formula; symmetry; system; theory; remark; result
wurtzite AlN alloyed with Zn and Ti at 16.7% and 16.7% of the cation sites, respectively; -; (0001)-oriented film at +1% biaxial strain, single Al₃₂Zn₈Ti₈N₄₈ special quasirandom structure; DFT-LDA; the same calculation in r2SCAN+rVV10 missed its lab check; "ε∞ perpendicular to c 5.75; electronic contribution-only relative permittivity ε∞,33, 3 ∥ c 6.15"
AlN (wurtzite), La content 25% of all cation sites, La in alternate (0001) layers only; -; σ = 0, Al₃₆La₁₂N₄₈ supercell, monodomain; DFT-LDA; not checked against measurements; "elastic stiffness constant C11 229 GPa; elastic stiffness constant C12 115 GPa; elastic stiffness constant C13 96 GPa; elastic stiffness constant C33 271 GPa; elastic stiffness constant C44 30 GPa"
gaseous SrMe; -; name: methylstrontium; B2GP-PLYP-D3(BJ)//ωB97X-D3(BJ); not checked against measurements; "vertical IE 5.17 eV; adiabatic IP 5.16 eV; vertical electron affinity 0.80 eV; adiabatic electron affinity 0.84 eV; E(neutral) − E(anion) at the anion's equilibrium geometry 0.83 eV"
reaction CHC* → CH* + C* on Al-terminated θ-CuAl₂(001); -; -; harmonic transition-state theory on rev-vdW-DF2; "this method missed its lab check on barriers; the surface itself rearranges"; "log10 of the forward rate coefficient in s⁻¹ at 200 °C 3.5; log10 of the forward rate coefficient in s⁻¹ at 300 °C 5.2; log10 of the forward rate coefficient in s⁻¹ at 400 °C 6.4"
single oxygen vacancy near the interface between (100)-oriented orthorhombic Hf₀.₅Zr₀.₅O₂ and the amorphous SiO₂ beneath it; -; within a-SiO₂, 5.7 Å beyond interface 1, first shell of 2 Si; HSE06 hybrid DFT; "one site in one model; shallow levels aren't counted; includes a wider rearrangement of the stack"; "thermodynamically stable charge state at EF = E_VBM of orthorhombic Hf₀.₅Zr₀.₅O₂ 2 e; favored charge state at EF = EC of orthorhombic Hf₀.₅Zr₀.₅O₂ 0.00 e"
bare Cu(111) slab; -; C atom (bonded to O and Ru) of intact adsorbed tricarbonyl(1,3-cyclohexadiene)ruthenium, surface coverage 1.14 nm⁻²; RPBE ΔSCF on r²SCAN+rVV10 geometries; "its lab check passed, but had no case like this; at best metastable, as a reacted form is lower"; C 1s BE (vs. EF, one-point calibration to experiment) 286.48 eV
beta-N₄Si₃; P6₃/m; Mn_{Si} center, charge -2, spin 5/2, about Cs symmetry, nucleus: Si with 4 N at 1.64 to 1.75 Å, 3.1 Å from the atom with the most spin; PBEsol on HSE06 geometries; the isotropic part lacks core polarization; "²⁹Si isotropic hf coupling (Axx + Ayy + Azz)/3 -3.50 MHz; axial component b of the ²⁹Si hyperfine tensor (A∥ = a + 2b) -0.40 MHz"
single Cu-for-Si substitution 2.3 Å deep in the Mo/Si-terminated (110) slab of tetragonal MoSi₂; -; -; r²SCAN+rVV10 on rescaled rev-vdW-DF2 geometries; "the same calculation in rev-vdW-DF2 missed its lab check on pure metals; reference state: run without spin, though it may be magnetic"; impurity segregation energy, E(this site) − E(same site type 4.5 Å deep) -0.02 eV
H-transfer step from adsorbed MoHO₂Br to the Mo(110) surface, MoHO₂Br* → MoO₂Br* + H*; -; -; optB88-vdW//rev-vdW-DF2; the same calculation in rev-vdW-DF2 missed its lab check; ETS − EIS, with the adsorbed reactant as initial state 0.44 eV
C at the coincidence interface between Ru(0001) and bcc Ta(110); -; 1 solute per 0.76 nm², 6:5 surface unit cell match, twist angle 19.5°, Ta strain 0.2% and -1.8%; r2SCAN meta-GGA; "not checked against measurements; an idealized interface, with no sites tried inside the Ta"; energy change on moving the solute from an interstitial site in bulk Ru to the most stable segregation site -1.82 eV
unsupported 6-cation-layer HfO₂ (001) slab cleaved from the monoclinic P21/c phase; -; 2×1 cell, bare, doped with 2 Gd for Hf and 1 O vacancy per 53 Å² cell, dopants in the second cation layer; one-shot HSE06 on r²SCAN+rVV10 orbitals and geometries; "not checked against measurements; includes a move of the O vacancy to the surface; the k-mesh can miss a band edge; 4f levels left out"; "IP (surface near the dopants) 7.07 eV; far-side ionization potential (IP) 8.18 eV; EEA at the dopant-side face 2.50 eV; far-side electron affinity 3.61 eV; calculated band-gap energy (counting any surface states) 4.57 eV"
amorphous InGaZnO4 (cooled at 3 K/ps); -; "O atom (bonded to 2 In and 2 Ga; 2.84 Å from the defect) at an O vacancy holding one H (charge -1; as H on metal; the missing O was bonded to 3 In; nearest metals In at 1.9 Å, In at 1.9 Å, In at 2.0 Å, Zn at 2.9 Å and Ga at 3.5 Å)"; r2SCAN meta-GGA; "not checked against measurements; a learned potential made the glass; metals trap two of the electrons, and in HSE06 such forms are almost never as stable as charge +1; includes a lasting rearrangement of the glass; without the cell's charged background, about 0.2 eV higher per unit of positive charge; with the core hole its sign may differ"; "O 1s XPS binding energy shift (initial-state approximation) referenced to the mean of all O sites in the defect-free film 0.39 eV; initial-state oxygen 1s core-electron binding energy minus that of the same atom without the defect -0.10 eV"
gas-phase reaction SiMe3(NH2) → SiMe3 + NH2; -; -; a collision-limit estimate on ωB97M-V//PBE0-D3(BJ); not checked against measurements; "upper limit of log10 k∞ (k∞ in s⁻¹) at 200 °C -32.8; upper limit of log10 k∞ (k∞ in s⁻¹) at 300 °C -24.0; upper limit of log10 k∞ (k∞ in s⁻¹) at 400 °C -17.8"
OZn; -; Sc_{Zn} center; r²SCAN with HSE06 band edges + a hydrogenic model with r²SCAN's band mass; "less sure for a partly filled d or f shell; the host's gap may be too narrow; this method missed its lab check"; "(+/0) donor level above the valence band 2.51 eV; (+/0) donor level below the conduction band 0.03 eV"
layered hexagonal (held flat) Zn0.67Mg0.33O with Y on 4.17% of the cation sites and compensating vacancies on 2.08% of the cation sites; -; stress-free, one quasi-random Zn29Mg16Y2O48 cell; r²SCAN+rVV10; -; "effective coordination number of Zn 4.6; average bond length lav of Zn 2.036 Å; effective coordination number of Mg 4.7; average bond length lav of Mg 2.029 Å; effective coordination number of Y 4.8; average bond length lav of Y 2.178 Å"
amorphous In-Ga-Zn-O (In:Ga:Zn = 3:1:1); -; "In atom (bonded to 6 O; 3.78 Å from the defect) at interstitial H (charge -1; as a hydroxyl; nearest metals Ga at 2.5 Å, In at 2.7 Å, In at 3.0 Å, In at 3.0 Å and In at 3.3 Å)"; LAK on r²SCAN geometries; "such values missed their lab check, which had only other elements; a learned potential made the glass; it may ionize in a larger cell; metals trap two of the electrons, and in HSE06 such forms are almost never as stable as charge +1; includes a lasting rearrangement of the glass; the sign means little, as η is near 1"; nuclear quadrupole interaction constant C_Q(¹¹⁵In) 210 MHz
amorphous In-Ga-Zn-O (In:Ga:Zn = 1:3:2); -; "O atom (neighbours Ga at 1.92 Å (which has 4 O), Ga at 1.93 Å (4 O), In at 2.14 Å (5 O); 2.51 Å from the defect) at an O vacancy (charge +2; the missing O was bonded to 1 In and 3 Ga; nearest metals Ga at 2.2 Å, In at 2.3 Å, Ga at 2.5 Å, Ga at 2.6 Å and Ga at 3.0 Å), 1 eV broadening, energies calibrated against the measured ZnO peak"; r²SCAN with a full core hole; "not checked against measurements; a learned potential made the glass"; "X-ray absorption cross-section σ at O K-edge peak 1 of 4 1.27 Mb; σ_abs at O K-edge peak 2 of 4 0.77 Mb; O K-edge XAS peak height (absolute cross section, 3rd of 4 peaks) 0.40 Mb; O K-edge XAS intensity at the top of peak 4 of 4 (as a cross section) 0.40 Mb"
bare Ir(100) following hydrogen adsorption, 3.4 × 10¹⁴ cm⁻² H added; -; removal of one surface atom as Ir(g), 1.18 nm² slab cell; r²SCAN+rVV10; "not checked against measurements; an upper bound"; lowest-energy removal cost among the sites examined, any ligands taken off the surface 8.88 eV
Wulff shape of non-polar orthorhombic (Pbcn) HfO2; -; with water at a chemical potential of -1.0 eV from a free molecule's energy at 0 K, built from the faces (001), (010), (011), (100), (101), (110), (111); r²SCAN+rVV10; not checked against measurements; area share of the (101) faces 5 %
atomic oxygen adsorbed on the Rh(111) surface at a cyclopentadienyl precoverage of 1.3 nm⁻²; -; slab cell with a surface area of 1.57 nm²; RPBE//rev-vdW-DF2; the same calculation in rev-vdW-DF2 missed its lab check on clean surfaces; E_form using H₂O gas and H₂ gas as references 0.65 eV
bare RuAl(110); -; "surface Ru atom (bonded to H, 6 Al and 4 Ru, and to C of the adsorbate; level with the adsorbate-free surface's top heavy atom) beside reacted Sn(NMe2)4 (split into C6H18N3Sn (on Al and Ru) and C2H6N (on Al and Ru)), coverage 1.00 per nm²"; PBEsol ΔSCF on r²SCAN+rVV10 geometries; "its lab check passed, but had no case like this; its calibration, in a metal, may not carry over; other products may be lower"; Ru 3d5/2 BE (vs. EF, one-point calibration to experiment) 278.61 eV
Br-exchanged Si(100)-(2×1):H (one H per dimer atom) with 3.4 H per nm² converted to Br; -; removal of one surface atom as SiBr4(g), 1.18 nm² slab cell; HSE06//r²SCAN+rVV10; "not checked against measurements; an upper bound"; lowest-energy removal cost among the sites examined, any ligands taken off the surface 6.64 eV
gas-phase reaction Ru(CH2CHCH2)2(cod) → Ru(cyclo[CH2CH2CHCHCH2CHCHCH])(CH2CHCH2) + CH3CHCH2; -; cod: 1,5-cyclooctadiene; RPBE//PBE0-D3(BJ); not checked against measurements; molar reaction enthalpy at 298 K 38.7 kJ/mol
elementary step SiH₃OH* → SiH₃* + OH* on the Ru/Si-terminated (110) surface of RuSi in the CsCl structure type; -; -; harmonic transition-state theory on rev-vdW-DF2; "this method missed its lab check on barriers; it probably has a faster way to split"; "log10 of the forward rate coefficient in s⁻¹ at 200 °C 2.9; log10 of the forward rate coefficient in s⁻¹ at 300 °C 4.5; log10 of the forward rate coefficient in s⁻¹ at 400 °C 5.7; log₁₀(k_−1/s⁻¹), reverse step, per site with θ = 1 for each reacting adsorbate, T = 300 °C 10.0; log10 of the reactive sticking coefficient at 300 °C 0.0"
Ti–Pd pair (neutral atoms, isolated); -; state: lowest found, energy reference: free atoms; scalar-relativistic CCSD(T); not checked against measurements; "interatomic potential at 1.3 Å 24.86 eV; interatomic potential at 1.4 Å 13.98 eV; interatomic potential at 1.5 Å 7.259 eV; interatomic potential at 1.6 Å 3.173 eV; interatomic potential at 1.8 Å -0.684 eV"
amorphous In-Ga-Zn-O (In:Ga:Zn = 5:1:6); -; "O atom (bonded to 1 In and 3 Zn; 3.93 Å from the defect) at an O vacancy (charge 0; the missing O was bonded to 2 In and 2 Zn; nearest metals In at 1.4 Å, Zn at 2.2 Å, Zn at 2.6 Å, Zn at 2.6 Å and In at 2.7 Å)"; r2SCAN meta-GGA; "such values missed their lab check; a learned potential made the glass"; "NQCC C_Q for ¹⁷O 2.48 MHz; ηQ 0.57"
α-cristobalite SiO₂ (101) with silanol number αOH = 4.9 nm⁻² (single silanols); -; "Si atom (in a molecule with no bond to the surface; bonded to 4 O) of intact adsorbed Si(OEt)4, surface coverage 0.61 nm⁻²"; PBEsol ΔSCF on r²SCAN+rVV10 geometries; not checked against measurements; core-level Si 2p3/2 binding-energy shift (relative to Si bonded to 4 O in gaseous Si(OEt)4) 0.84 eV
IrF₅* → IrF₄* + F* on Al/Ir-terminated IrAl(110); -; -; optB88-vdW//rev-vdW-DF2; the same calculation in rev-vdW-DF2 missed its lab check; ETS − EIS, with the adsorbed reactant as initial state 0.31 eV
RuCpEt(CO)2 adsorbed on diamond(100)-(2×1), with one H on each dimer atom; -; adsorbed as the whole molecule, 0.99 per square nanometre; ωB97M-V//r²SCAN+rVV10; not checked against measurements; ΔE_ads (negative means binding) -0.73 eV
reaction Ti(CH3CH(CH3)O)2* → Ti(CH3CH(CH3)O)(CH3C(CH3)O)* + H* on N/Ti-terminated TiN(100); -; -; r²SCAN+rVV10//rev-vdW-DF2; this method puts whole depositions too far uphill; energy change of the surface reaction, each species adsorbed on its own 0.94 eV
reactant complex for gas-phase abstraction from RhCl(CO)₂ by atomic hydrogen to give Rh(CO)₂ and HCl; -; doublet state; ωB97X-D3(BJ); -; "Rh–Cl distance (bond broken in the reaction) 2.32 Å; Mayer bond index of the Rh-Cl bond that the reaction cleaves 0.93; d(H–Cl) for the bond formed by the reaction 3.74 Å; MBO(H–Cl) for the bond formed during the reaction 0.04"
Hf₀.₅Zr₀.₅O₂, polar orthorhombic phase (Pca21); -; (111) film with εxx = εyy = +1% in the film plane, one Hf₁₆Zr₁₆O₆₄ SQS supercell, homogeneous reversal, former spacer layers carrying the polarization afterwards and former polar layers acting as spacers; r²SCAN+rVV10; not checked against measurements; "Ps along c (ΔP/2) 51.4 μC cm⁻²; spontaneous polarisation normal to the film surface, Ps,⊥ 29.6 μC cm⁻²"